Relaxed structures from a DFT study of interstitial H near the interface of nitrided SiO2 on 4H-SiC(11-20)

They can include metastable forms and reference structures, such as a clean host or a free molecule. Learned potentials proposed many of the starting structures, and made any amorphous part.

A periodic cell (C68H5N12O60Si107, charge +1), relaxed in r2SCAN:
252
Lattice="10.6618 0 0 0 10.0772 0 0.2082 1.0451 27.3764" pbc="T T T"
Si 2.637 0.177 0.594
C 2.727 2.137 0.559
Si 0.952 2.888 0.631
Si 8.018 0.407 0.723
Si 9.954 5.393 0.676
Si 6.199 7.823 0.706
C 6.305 9.696 0.699
Si 6.271 2.861 0.777
Si 4.59 5.293 0.771
Si 0.936 7.849 0.769
N 7.856 2.157 0.908
N 0.878 4.65 0.851
N 6.215 4.613 0.895
N 4.626 7.045 0.905
N 10.011 7.143 0.899
N 1.007 9.612 0.851
C 0.045 2.135 2.132
C 8.937 4.675 2.122
C 3.621 9.666 2.127
Si 0.077 0.247 2.167
Si 5.378 0.271 2.195
C 5.351 2.154 2.243
Si 3.586 2.752 2.196
Si 8.915 2.785 2.171
C 3.585 4.649 2.217
Si 1.822 5.281 2.198
Si 7.168 5.292 2.192
C 1.876 7.161 2.22
C 7.206 7.179 2.151
Si 3.647 7.761 2.203
Si 8.981 7.807 2.176
C 8.964 9.708 2.156
Si 2.722 0.226 3.705
Si 8.072 0.256 3.729
C 2.698 2.126 3.726
Si 0.922 2.76 3.718
C 0.938 4.652 3.747
Si 9.825 5.291 3.72
C 9.833 7.191 3.749
Si 0.959 7.802 3.75
Si 6.3 7.806 3.727
C 0.941 9.694 3.74
C 6.289 9.699 3.727
C 8.067 2.159 3.75
Si 6.275 2.775 3.757
C 6.288 4.668 3.757
Si 4.497 5.282 3.755
C 4.519 7.183 3.765
Si 0.064 0.247 5.278
Si 5.397 0.247 5.266
C 0.054 2.141 5.279
C 5.385 2.143 5.289
Si 3.604 2.759 5.269
Si 8.943 2.77 5.284
C 3.607 4.649 5.289
C 8.942 4.659 5.273
Si 1.83 5.281 5.278
Si 7.168 5.291 5.283
C 1.844 7.178 5.288
C 7.178 7.186 5.275
Si 3.623 7.805 5.284
Si 8.952 7.808 5.279
C 3.617 9.694 5.265
C 8.948 9.697 5.278
C 2.721 2.141 6.822
C 8.053 2.145 6.831
Si 0.946 2.766 6.813
Si 6.275 2.77 6.818
C 0.945 4.653 6.824
C 6.278 4.658 6.826
Si 4.501 5.285 6.817
Si 9.834 5.289 6.809
C 4.507 7.182 6.828
C 9.84 7.183 6.821
Si 0.954 7.805 6.815
Si 6.284 7.808 6.806
C 0.951 9.694 6.829
C 6.281 9.696 6.813
Si 2.727 10.325 6.808
Si 8.058 10.328 6.812
Si 1.836 5.286 8.35
C 7.176 7.183 8.347
Si 8.951 7.805 8.348
Si 5.393 10.328 8.343
C 5.387 2.146 8.359
C 10.72 2.141 8.368
Si 3.611 2.768 8.356
Si 8.943 2.767 8.362
C 3.612 4.657 8.361
C 8.944 4.655 8.358
Si 7.169 5.291 8.352
C 1.844 7.181 8.355
Si 3.62 7.807 8.357
C 3.614 9.697 8.36
C 8.949 9.695 8.36
Si 0.063 10.324 8.365
C 2.721 2.144 9.917
C 8.052 2.143 9.916
Si 0.944 2.763 9.898
Si 6.275 2.773 9.885
C 0.944 4.65 9.898
C 6.28 4.66 9.897
Si 4.506 5.292 9.886
Si 9.829 5.284 9.889
C 4.516 7.188 9.903
C 9.845 7.178 9.889
Si 0.961 7.803 9.883
Si 6.292 7.809 9.877
C 0.953 9.693 9.926
C 6.284 9.697 9.881
Si 2.731 10.324 9.902
Si 8.06 10.325 9.891
C 5.399 2.155 11.429
Si 3.613 2.778 11.444
C 8.93 4.648 11.446
C 3.628 4.667 11.432
Si 1.848 5.285 11.411
Si 7.155 5.295 11.43
C 1.857 7.187 11.413
C 7.183 7.191 11.416
Si 3.64 7.809 11.441
Si 8.968 7.803 11.416
C 8.946 9.698 11.443
Si 5.407 10.33 11.408
C 10.705 2.131 11.467
Si 8.924 2.761 11.454
C 3.617 9.707 11.458
Si 10.721 10.307 11.467
Si 0.95 2.777 12.944
Si 9.845 5.293 12.948
C 2.684 2.155 13.04
Si 6.254 2.78 12.984
C 0.942 4.648 12.971
C 6.274 4.668 13.016
Si 4.489 5.301 12.988
C 4.558 7.182 13.012
C 9.892 7.176 12.957
Si 1.003 7.783 12.966
Si 6.322 7.806 12.968
C 6.298 9.702 12.953
Si 2.722 10.343 13.004
Si 8.071 10.293 13.001
C 8.046 2.124 13.053
C 0.957 9.682 13.08
N 2.016 7.117 14.245
N 5.235 2.153 14.269
N 3.501 4.639 14.307
N 7.321 7.147 14.277
N 10.625 2.05 14.431
Si 1.897 5.385 14.411
Si 8.933 7.804 14.434
N 9.012 9.575 14.351
Si 5.359 10.461 14.379
Si 3.658 2.891 14.472
C 8.996 4.687 14.547
Si 7.228 5.394 14.468
Si 3.601 7.828 14.48
C 3.658 9.696 14.486
Si 8.914 2.816 14.55
Si 10.609 10.223 14.57
H 0.465 2.341 15.281
H 3.154 10.047 15.397
O 6.371 10.119 15.578
O 0.914 5.128 15.713
O 9.657 7.119 15.746
H 8.421 2.284 15.836
O 6.469 4.925 15.812
Si 9.981 5.51 15.928
O 4.193 7.317 15.899
O 3.094 2.542 15.981
O 0.469 9.904 16.085
O 4.156 4.676 17.111
Si 5.738 5.046 17.236
Si 6.405 10.013 17.165
Si 3.329 3.325 17.416
O 9.541 5.047 17.408
Si 4.64 7.595 17.429
O 5.139 9.121 17.608
O 7.785 9.331 17.587
Si 0.547 9.976 17.742
O 6.421 1.415 17.761
O 5.841 6.563 17.765
O 0.408 1.467 18.075
O 1.897 3.589 18.084
O 6.401 3.992 18.253
O 1.97 9.446 18.279
O 3.416 7.334 18.445
O 4.218 2.486 18.483
O 10.084 9.158 18.573
Si 5.827 2.554 18.716
Si 0.944 2.665 19.02
Si 9.866 5.02 18.999
Si 8.524 9.28 19.02
O 0.43 6.039 19.312
O 10.31 3.527 19.437
Si 2.756 8.5 19.351
O 7.889 8.016 19.791
O 8.607 5.489 19.905
O 8.262 10.592 19.939
O 3.967 9.288 20.061
O 6.292 2.313 20.223
O 1.806 2.136 20.268
O 1.784 7.903 20.496
Si 0.658 6.781 20.744
Si 8.427 6.861 20.778
Si 7.204 1.2 20.973
O 9.898 7.401 21.224
Si 4.567 9.767 21.483
O 6.152 10.135 21.462
Si 2.35 1.821 21.75
O 3.747 1.032 21.819
O 1.036 5.701 21.891
O 7.459 6.625 22.035
O 8.057 1.963 22.117
O 1.179 0.957 22.467
O 4.301 8.579 22.542
O 2.647 3.159 22.616
O 9.687 4.11 22.635
O 7.006 4.217 22.936
Si 8.33 3.277 23.039
Si 0.184 5.148 23.163
Si 6.838 5.792 23.298
O 5.302 6.301 23.56
Si 4.943 7.878 23.848
O 10.18 6.362 23.965
O 6.396 8.53 24.053
Si 1.026 10.835 24.068
Si 2.322 3.387 24.188
O 1.211 4.541 24.241
O 10.138 10.716 24.434
O 1.917 9.581 24.521
O 8.592 2.788 24.567
O 7.693 5.98 24.669
O 1.654 2.054 24.812
O 8.891 8.259 25.042
O 7.564 10.525 25.012
O 3.609 3.743 25.081
Si 9.101 6.66 25.111
O 4.015 8.22 25.142
Si 8.9 1.332 25.191
Si 7.436 8.935 25.194
Si 2.856 9.172 25.77
Si 4.049 3.997 26.611
O 9.543 6.126 26.576
O 6.912 8.401 26.621
O 3.397 10.494 26.613
O 9.176 1.32 26.779
O 5.601 3.479 26.827
H 0.412 3.62 26.777
O 4.116 5.625 26.84
O 1.891 8.371 26.796
H 5.974 11.088 27.184

A periodic cell (C68H5N12O60Si107, charge -1), relaxed in r2SCAN:
252
Lattice="10.6618 0 0 0 10.0772 0 0.2082 1.0451 27.3764" pbc="T T T"
Si 2.634 0.17 0.597
C 2.723 2.13 0.555
Si 0.947 2.88 0.633
Si 8.016 0.398 0.729
Si 9.95 5.385 0.68
Si 6.197 7.814 0.709
C 6.303 9.687 0.698
Si 6.266 2.851 0.779
N 0.876 4.643 0.847
Si 4.587 5.284 0.773
Si 0.936 7.84 0.768
N 1.004 9.604 0.845
N 7.852 2.149 0.903
N 6.211 4.604 0.89
N 4.622 7.037 0.899
N 10.009 7.136 0.894
C 0.04 2.126 2.127
C 8.933 4.666 2.118
C 7.204 7.17 2.147
C 3.617 9.658 2.122
Si 0.075 0.237 2.17
Si 5.375 0.262 2.198
C 5.346 2.145 2.238
Si 3.581 2.743 2.199
Si 8.91 2.776 2.174
C 3.582 4.64 2.213
Si 1.818 5.271 2.201
Si 7.163 5.282 2.195
C 1.873 7.152 2.214
Si 3.645 7.751 2.206
Si 8.979 7.797 2.18
C 8.961 9.699 2.155
Si 2.718 0.217 3.711
Si 8.068 0.246 3.736
C 2.692 2.116 3.72
C 8.062 2.15 3.744
Si 0.916 2.75 3.722
C 0.934 4.643 3.742
Si 9.82 5.281 3.726
C 9.829 7.182 3.745
Si 6.297 7.797 3.732
C 0.937 9.685 3.736
C 6.284 9.69 3.723
Si 6.269 2.765 3.761
C 6.284 4.659 3.752
Si 4.493 5.273 3.76
C 4.516 7.174 3.76
Si 0.956 7.792 3.754
Si 0.059 0.238 5.284
Si 5.392 0.238 5.272
C 0.048 2.132 5.27
C 5.379 2.133 5.281
Si 3.597 2.749 5.275
Si 8.937 2.76 5.289
C 3.603 4.639 5.283
C 8.938 4.65 5.268
Si 1.825 5.271 5.286
Si 7.163 5.282 5.289
C 1.84 7.169 5.283
C 7.174 7.176 5.269
Si 3.619 7.795 5.29
Si 8.949 7.798 5.287
C 3.612 9.684 5.259
C 8.943 9.687 5.274
C 2.714 2.131 6.813
C 8.046 2.136 6.822
Si 0.938 2.755 6.82
Si 6.268 2.76 6.823
C 0.94 4.643 6.818
C 6.273 4.649 6.818
Si 4.495 5.275 6.826
Si 9.829 5.278 6.819
C 4.502 7.172 6.821
C 9.834 7.173 6.817
Si 0.949 7.794 6.825
Si 6.279 7.798 6.813
C 0.945 9.684 6.822
C 6.275 9.686 6.807
Si 2.72 10.315 6.816
Si 8.053 10.318 6.821
C 5.378 2.136 8.345
C 7.17 7.174 8.338
C 10.712 2.131 8.354
Si 3.6 2.757 8.367
Si 8.936 2.756 8.37
C 3.606 4.645 8.353
C 8.939 4.646 8.352
Si 1.829 5.273 8.363
Si 7.163 5.28 8.359
C 1.837 7.17 8.35
Si 3.612 7.796 8.365
Si 8.946 7.795 8.36
C 3.607 9.687 8.352
C 8.942 9.684 8.354
Si 5.385 10.319 8.351
Si 10.719 10.314 8.376
C 2.709 2.133 9.905
C 8.041 2.134 9.903
Si 0.929 2.749 9.913
Si 6.264 2.763 9.888
C 0.941 4.639 9.891
C 6.273 4.651 9.886
Si 4.495 5.277 9.898
Si 9.829 5.271 9.903
C 4.508 7.175 9.893
C 9.839 7.168 9.886
Si 0.956 7.79 9.9
Si 6.284 7.799 9.882
C 0.944 9.679 9.918
C 6.275 9.687 9.874
Si 2.719 10.315 9.911
Si 8.054 10.317 9.902
C 5.378 2.147 11.402
C 10.701 2.118 11.443
C 8.93 4.64 11.437
C 3.619 4.653 11.427
Si 1.831 5.266 11.443
Si 7.161 5.284 11.428
C 1.846 7.17 11.413
C 7.18 7.183 11.402
Si 3.624 7.797 11.446
Si 8.966 7.797 11.432
C 3.606 9.692 11.446
C 8.936 9.689 11.438
Si 5.391 10.326 11.413
Si 8.921 2.745 11.465
Si 3.588 2.759 11.465
Si 10.717 10.3 11.484
C 6.284 9.7 12.95
C 2.663 2.13 13.024
C 8.002 2.134 13.032
Si 0.896 2.725 13.031
Si 6.222 2.771 12.979
C 0.918 4.618 12.953
C 6.283 4.662 12.986
Si 4.511 5.303 12.977
Si 9.85 5.282 12.964
C 4.555 7.18 12.986
C 9.88 7.167 12.967
Si 1.013 7.74 13.014
Si 6.304 7.808 12.957
Si 2.699 10.329 13.008
Si 8.055 10.309 13.005
C 0.947 9.652 13.08
N 5.178 2.145 14.217
N 2.022 7.019 14.24
N 10.541 1.982 14.309
N 3.617 4.671 14.306
N 7.295 7.143 14.253
N 8.986 9.585 14.339
Si 7.23 5.382 14.442
Si 8.899 7.829 14.426
Si 5.318 10.48 14.366
Si 8.975 2.77 14.532
Si 3.544 2.922 14.525
C 8.986 4.679 14.547
Si 1.886 5.142 14.503
Si 3.561 7.774 14.465
C 3.64 9.657 14.475
Si 10.582 10.319 14.546
H 1.84 3.54 14.946
H 3.126 10.015 15.376
O 6.326 10.16 15.591
H 8.39 2.277 15.799
O 6.454 4.936 15.794
O 0.847 5.339 15.814
O 9.529 7.158 15.782
Si 9.918 5.56 15.933
O 4.208 7.307 15.892
O 3.419 2.406 16.119
O 0.422 9.885 16.073
O 4.166 4.691 17.181
Si 5.752 5.057 17.221
Si 6.367 10.039 17.167
O 9.436 5.097 17.423
Si 4.645 7.59 17.409
Si 3.401 3.295 17.473
O 5.127 9.117 17.627
O 7.756 9.371 17.599
Si 0.516 9.955 17.697
O 6.365 1.413 17.832
O 5.856 6.573 17.767
O 1.915 3.528 18.046
O 0.357 1.422 18.127
O 6.449 4.015 18.241
O 1.945 9.434 18.259
O 3.431 7.332 18.452
O 10.072 9.119 18.561
O 4.246 2.588 18.682
Si 5.863 2.606 18.766
Si 0.933 2.651 18.979
Si 9.842 5.027 18.975
Si 8.523 9.276 19.005
O 0.409 6.046 19.302
Si 2.744 8.503 19.318
O 10.317 3.542 19.405
O 7.882 8.012 19.789
O 8.616 5.474 19.953
O 8.297 10.569 19.973
O 3.933 9.316 20.055
O 1.781 2.156 20.267
O 6.406 2.388 20.258
O 1.788 7.901 20.486
Si 0.652 6.789 20.721
Si 8.432 6.867 20.773
Si 7.241 1.208 20.976
O 9.9 7.413 21.231
O 6.14 10.172 21.439
Si 4.558 9.791 21.456
Si 2.338 1.837 21.729
O 3.735 1.047 21.83
O 1.031 5.713 21.883
O 7.469 6.642 22.046
O 8.082 1.934 22.166
O 1.172 0.972 22.467
O 4.314 8.597 22.526
O 2.638 3.169 22.612
O 9.702 4.099 22.655
O 7.022 4.22 22.942
Si 8.341 3.272 23.051
Si 0.19 5.159 23.154
Si 6.846 5.799 23.292
O 5.308 6.312 23.551
Si 4.945 7.891 23.829
O 10.175 6.363 23.965
O 6.398 8.542 24.052
Si 1.023 10.849 24.062
Si 2.321 3.397 24.181
O 1.225 4.566 24.239
O 10.137 10.723 24.438
O 1.912 9.595 24.519
O 8.592 2.8 24.59
O 7.687 5.988 24.675
O 1.643 2.07 24.81
O 8.891 8.262 25.044
O 7.565 10.529 25.017
O 3.611 3.739 25.078
Si 9.099 6.661 25.112
O 4.01 8.227 25.122
Si 8.9 1.338 25.2
Si 7.436 8.939 25.195
Si 2.853 9.175 25.764
Si 4.045 3.99 26.613
O 9.542 6.124 26.574
O 6.908 8.399 26.618
O 3.395 10.493 26.607
O 9.177 1.31 26.785
O 5.598 3.472 26.823
H 0.412 3.617 26.773
O 4.114 5.619 26.836
O 1.889 8.37 26.787
H 5.973 11.08 27.184

A periodic cell (C68H5N12O60Si107, charge -1), relaxed in r2SCAN:
252
Lattice="10.6618 0 0 0 10.0772 0 0.2082 1.0451 27.3764" pbc="T T T"
Si 2.637 0.171 0.599
C 2.725 2.131 0.555
Si 0.949 2.881 0.635
Si 8.018 0.401 0.729
Si 9.953 5.386 0.682
Si 6.199 7.816 0.712
C 6.305 9.689 0.698
Si 6.269 2.853 0.78
N 0.878 4.644 0.844
Si 4.59 5.286 0.775
Si 0.937 7.842 0.772
N 1.007 9.606 0.845
N 7.855 2.152 0.902
N 6.214 4.606 0.89
N 4.624 7.039 0.899
N 10.011 7.137 0.893
C 0.043 2.128 2.127
C 8.935 4.668 2.118
C 7.207 7.171 2.147
C 3.621 9.659 2.122
Si 0.078 0.239 2.171
Si 5.378 0.263 2.2
C 5.349 2.147 2.239
Si 3.584 2.745 2.201
Si 8.913 2.777 2.175
C 3.584 4.642 2.213
Si 1.821 5.272 2.201
Si 7.166 5.284 2.196
C 1.876 7.154 2.215
Si 3.647 7.753 2.207
Si 8.982 7.799 2.181
C 8.964 9.701 2.153
Si 2.721 0.219 3.711
Si 8.072 0.249 3.737
C 2.695 2.118 3.718
C 8.066 2.152 3.745
Si 0.92 2.752 3.724
C 0.936 4.645 3.739
Si 9.823 5.283 3.727
C 9.832 7.185 3.745
Si 6.3 7.799 3.734
C 0.94 9.688 3.735
C 6.288 9.691 3.723
Si 6.273 2.767 3.763
C 6.287 4.661 3.752
Si 4.496 5.274 3.762
C 4.519 7.175 3.759
Si 0.959 7.795 3.756
Si 0.063 0.242 5.286
Si 5.396 0.24 5.274
C 0.053 2.135 5.271
C 5.383 2.135 5.282
Si 3.6 2.751 5.273
Si 8.942 2.762 5.291
C 3.605 4.64 5.282
C 8.94 4.652 5.267
Si 1.827 5.272 5.284
Si 7.165 5.283 5.29
C 1.842 7.171 5.282
C 7.177 7.178 5.27
Si 3.622 7.796 5.29
Si 8.952 7.801 5.288
C 3.616 9.685 5.258
C 8.947 9.689 5.273
C 2.718 2.133 6.806
C 8.053 2.139 6.823
Si 0.939 2.755 6.832
Si 6.276 2.761 6.825
C 0.943 4.646 6.811
C 6.275 4.65 6.819
Si 4.496 5.273 6.827
Si 9.833 5.28 6.819
C 4.507 7.169 6.819
C 9.837 7.176 6.818
Si 0.952 7.801 6.825
Si 6.281 7.799 6.814
C 0.948 9.688 6.823
C 6.28 9.687 6.807
Si 2.724 10.317 6.815
Si 8.058 10.323 6.821
C 5.386 2.137 8.344
C 8.934 4.648 8.348
C 1.843 7.177 8.346
C 7.171 7.176 8.343
C 3.615 9.677 8.346
Si 5.388 10.32 8.349
C 10.724 2.14 8.371
Si 3.609 2.751 8.357
Si 8.949 2.757 8.374
C 3.607 4.646 8.358
Si 1.827 5.284 8.353
Si 7.166 5.28 8.358
Si 3.617 7.796 8.36
Si 8.948 7.802 8.358
C 8.946 9.69 8.355
Si 0.063 10.33 8.379
C 2.737 2.096 9.862
C 8.035 2.137 9.903
Si 6.253 2.761 9.899
C 0.916 4.674 9.853
C 6.278 4.652 9.889
Si 4.508 5.288 9.897
Si 9.821 5.281 9.89
C 4.511 7.183 9.894
C 9.834 7.175 9.886
Si 0.961 7.783 9.901
Si 6.283 7.804 9.884
C 0.948 9.675 9.919
C 6.276 9.691 9.878
Si 2.728 10.306 9.899
Si 8.053 10.322 9.899
Si 0.976 2.782 9.965
C 10.667 2.1 11.439
C 5.355 2.156 11.42
H 1.844 3.396 11.434
C 8.925 4.64 11.442
C 3.668 4.693 11.436
Si 1.834 5.176 11.431
Si 7.15 5.282 11.435
C 1.849 7.15 11.413
C 7.172 7.18 11.412
Si 3.619 7.788 11.447
Si 8.958 7.798 11.422
C 8.933 9.682 11.437
Si 5.388 10.338 11.41
Si 8.914 2.74 11.459
Si 3.497 2.8 11.454
C 3.609 9.688 11.453
Si 10.711 10.301 11.472
C 6.291 9.694 12.948
C 8.01 2.127 13.037
Si 0.912 2.739 12.966
Si 6.237 2.768 12.967
C 0.907 4.653 13.016
C 6.27 4.66 13.019
Si 4.488 5.293 12.998
Si 9.839 5.29 12.961
C 4.554 7.174 13.02
C 9.882 7.174 12.952
Si 1.001 7.777 12.959
Si 6.315 7.8 12.971
Si 2.707 10.327 13.011
Si 8.068 10.301 13.004
C 2.674 2.111 13.086
C 0.95 9.667 13.075
N 2.013 7.11 14.248
N 10.575 2.005 14.315
N 5.23 2.142 14.266
N 3.491 4.625 14.318
N 7.322 7.14 14.274
N 9.007 9.582 14.347
Si 1.876 5.375 14.419
Si 8.936 7.821 14.428
Si 5.347 10.457 14.365
Si 8.997 2.76 14.525
Si 3.644 2.867 14.472
Si 7.242 5.379 14.46
Si 3.59 7.816 14.479
C 3.657 9.674 14.488
Si 10.598 10.339 14.547
C 8.992 4.668 14.55
H 3.141 10.041 15.385
O 6.345 10.114 15.586
O 9.64 7.113 15.746
H 8.409 2.273 15.795
O 6.455 4.941 15.81
O 0.924 5.165 15.759
Si 9.98 5.502 15.908
O 4.183 7.309 15.915
O 3.161 2.524 16.018
O 0.437 9.9 16.078
O 4.155 4.694 17.153
Si 5.741 5.056 17.229
Si 6.39 10.015 17.161
Si 3.339 3.328 17.421
O 9.531 5.062 17.411
Si 4.639 7.592 17.43
O 5.137 9.117 17.637
O 7.771 9.337 17.594
Si 0.529 9.975 17.702
O 6.408 1.405 17.792
O 5.843 6.567 17.784
O 0.386 1.445 18.129
O 1.904 3.583 18.096
O 6.414 4.001 18.25
O 1.953 9.441 18.266
O 4.221 2.515 18.53
O 3.428 7.338 18.474
O 10.083 9.148 18.573
Si 5.83 2.571 18.716
Si 0.942 2.662 19.011
Si 9.873 5.024 18.982
Si 8.529 9.284 19.008
O 0.433 6.048 19.316
Si 2.743 8.516 19.336
O 10.322 3.542 19.451
O 7.893 8.027 19.802
O 8.622 5.491 19.915
O 8.27 10.589 19.949
O 3.934 9.329 20.065
O 6.313 2.339 20.229
O 1.808 2.15 20.278
O 1.787 7.915 20.503
Si 0.663 6.791 20.738
Si 8.437 6.866 20.77
Si 7.21 1.209 20.96
O 9.904 7.403 21.238
Si 4.56 9.785 21.474
O 6.145 10.154 21.457
Si 2.347 1.833 21.749
O 3.745 1.043 21.856
O 1.043 5.714 21.897
O 7.468 6.629 22.035
O 8.06 1.961 22.123
O 1.174 0.969 22.473
O 4.308 8.585 22.53
O 2.64 3.169 22.623
O 9.691 4.114 22.644
O 7.01 4.22 22.939
Si 8.333 3.277 23.036
Si 0.187 5.158 23.16
Si 6.844 5.798 23.291
O 5.307 6.307 23.552
Si 4.943 7.885 23.837
O 10.179 6.367 23.968
O 6.396 8.535 24.051
Si 1.025 10.842 24.069
Si 2.317 3.394 24.194
O 1.209 4.551 24.246
O 10.136 10.718 24.436
O 1.915 9.588 24.52
O 8.592 2.79 24.567
O 7.692 5.986 24.668
O 1.646 2.062 24.818
O 8.889 8.263 25.042
O 7.562 10.527 25.006
O 3.608 3.744 25.083
Si 9.1 6.663 25.115
O 4.01 8.223 25.128
Si 8.897 1.335 25.194
Si 7.433 8.938 25.195
Si 2.854 9.173 25.77
Si 4.047 3.993 26.618
O 9.541 6.126 26.575
O 6.907 8.402 26.617
O 3.397 10.493 26.607
O 9.172 1.315 26.777
O 5.6 3.475 26.823
H 0.416 3.617 26.774
O 4.117 5.622 26.837
O 1.889 8.368 26.789
H 5.974 11.082 27.185
